{"formula": "FePtAl2", "sg": "P4/mmm", "xc": "EAM (force field)", "V/N [Å^3/atom]": 14.0}
{"formula": "F1 Se2", "sg": "C2/m", "xc": "DFT-LDA", "remark": "doubtful: the smearing may have much effect on the result", "G_VRH [GPa]": 19.91, "Young's modulus (Voigt–Reuss–Hill average) [GPa]": 50.89}